Simulation summary

[DFT-r2SCAN] T2-MgAl2C2 [P-3m1], excess electron self-trapped as a small polaron (remark: no self-trapped carrier was found): energy gain upon self-trapping = 0.00 eV
[r2SCAN with HSE06 band edges] sellaite (magnesium difluoride), Cu in an interstitial position: full width at half maximum of the emission band at 300 K for electron capture at charge +2 = 0.89 eV
[DFT-r2SCAN] monoclinic titanium(II) oxide: formation energy from the elements = -2.75 eV atom⁻¹ [measured: formation enthalpy -542.7 kJ/mol (monoclinic, 298 K)]
[r2SCAN+U] triclinic barium vanadium oxide (BaV3O8) [P-1], (102) surface plane, a half layer of O termination above O, from the bulk band edges: VBM depth below vacuum = 6.67 eV
[DFT-r2SCAN] monoclinic bismuth ruthenium selenide (BiRuSe) [P21/c], self-trapped hole polaron (remark: no self-trapped carrier was found): energy gain upon self-trapping = 0.00 eV
[r2SCAN with HSE06 band edges] post-aragonite barium carbonate, K on the Ba site (remark: further charges may be stable): ε(0/−) − Ev = 1.26 eV, Ec − ε(0/−) = 5.21 eV
[r2SCAN+rVV10 with HSE06 band edges] 2H-tungsten(IV) selenide [P63/mmc], W on the Se site, in the growth regime where the defect forms most readily (remark: further charges may be stable): formation energy in the +1 charge state with the Fermi level at the valence band maximum = 4.51 eV, formation energy in the 0 charge state with the Fermi level at the valence band maximum = 5.21 eV, formation energy in the -1 charge state with the Fermi level at the valence band maximum = 6.28 eV, formation energy in the -2 charge state with the Fermi level at the valence band maximum = 8.47 eV
[r2SCAN with HSE06 band edges] AgCu2PS4 [Pmn21], V on Cu's site: number of singly occupied orbitals in the +2 charge state = 2, number of singly occupied orbitals in the +1 charge state = 3, number of singly occupied orbitals in the 0 charge state = 2, number of singly occupied orbitals in the -2 charge state = 0.00, number of singly occupied orbitals in the -3 charge state = 1
[r2SCAN+rVV10] orthorhombic gold indium sulfide (AuIn4S3) [Pmmn], (010) surface plane, a half layer of In termination above AuIn2S: work function Φ = 4.08 eV
[DFT-HSE06] monoclinic Mg3Te2Se [Cc], missing Se atom: ε(2+/0) − Ev = 1.56 eV, Ec − ε(2+/0) = 1.64 eV, ε(0/−) − Ev = 2.98 eV, Ec − ε(0/−) = 0.22 eV
[DFT-r2SCAN] Mg2FeIr5B2 [P4/mbm], (110) surface, ending in half a plane of Fe over MgIr2: sphere-integrated magnetisation of the outermost iron atoms = 3.39 μB
[DFT-r2SCAN] cubic Sc-Hf-Co-Ir compound ScHfCoIr [F-43m]: cell volume per atom = 16.5 Å^3/atom
[DFT-r2SCAN] rhombohedral Ba2LaSbO6 (01-12) surface [R-3], O termination above 2 Ba and, on the other side, 2 O termination above LaSb: average surface formation energy = 0.97 J/m², energy of occupied surface states above the valence band maximum = 0.37 eV, unoccupied surface-state position below the conduction band edge = 1.76 eV, azimuthally averaged mean surface stress (tensile > 0) = 1.3 N/m
[DFT-r2SCAN] TiCoSi [Pnma], dilute B solute on Si's site: dissolution energy at saturation = 0.99 eV, relaxation volume ΔV_rel = -7.8 Å³ per solute atom
[DFT-r2SCAN] monoclinic Ba3In2(PO4)4 (010) surface [P21/c], 2 O termination above O: energy of occupied surface states above the valence band maximum = 0.58 eV, unoccupied surface-state position below the conduction band edge = 0.69 eV, direction-averaged surface stress (tensile positive) = 0.2 N/m
[r2SCAN with HSE06 band edges] K2Zn(H2P2O7)2·2H2O [P-1], Mn on Zn's site: ZPL (e⁻ capture at q = +1) = 4.38 eV, Franck-Condon shift dFC for capture of an electron by a center of charge +1 = 1.75 eV, mean phonon energy of the q → q − 1 electron-capture transition with q = +1 = 103 meV, classical ΔEb for nonradiative electron capture at charge +1 = 0.98 eV, vertical emission energy for radiative electron capture by the +1 state = 2.62 eV, full width at half maximum of the emission band at 300 K for electron capture at charge +1 = 1.02 eV
[PBE0] beta-gallium sesquioxide, vacancy–N complex (v_Ga–N_O) (remark: N_O–v_Ga can rearrange into a lower defect; v_Ga can rearrange into a lower defect): complex binding energy (N_O⁰ + v_Ga³⁻ -> (N_O-v_Ga)³⁻, positive = bound) = -0.16 eV
[DFT-r2SCAN] orthorhombic CuRhSiS4 (101) surface [Imma], Si termination above Cu, from the bulk band edges: VBM depth below vacuum = 5.25 eV
[DFT-HSE06] triclinic magnesium titanium nitride (Mg4TiN4) [P-1], H in an interstitial position: ε(+/−) − Ev = 2.08 eV, Ec − ε(+/−) = 0.70 eV
[DFT-r2SCAN] trigonal strontium chromium titanium oxide (Sr3CrTi2O9) [P-3m1], (10-10) surface plane, a half layer of O termination above SrTiO, from the bulk band edges: E_vac − E_CBM = 5.61 eV
[DFT-r2SCAN] orthorhombic Ti3SiN [Cmcm], dilute Ni impurity (remark: it replaces Si; with a chemical potential of -2.0 eV for the replaced atom): enthalpy of dissolution of the solute from its elemental form = -0.46 eV
[r2SCAN+rVV10] orthorhombic cesium tribromocuprate(II) [C2221], (001) surface plane, a half layer of CsBr termination above Br: theoretical Eg(surface) = 0.34 eV
[r2SCAN+rVV10] monoclinic TiSbS4 [P2/m]: E_exf per unit area = 17.7 meV Å⁻², E_exf per atom = 66 meV atom⁻¹, Fermi-level DOS of the isolated layer = 0.40 per eV per atom, work function W of the 2D sheet = 5.93 eV, out-of-plane distance between a layer's outermost nuclei = 2.90 angstrom
[DFT-r2SCAN] orthorhombic zirconium(IV) molybdate (120) surface [Pmn21], O termination above O, O (out of MoO), a half layer of O, MoO, Mo (out of MoO), Zr and O: energy of occupied surface states above the valence band maximum = 0.87 eV, direction-averaged surface stress (tensile positive) = 0.4 N/m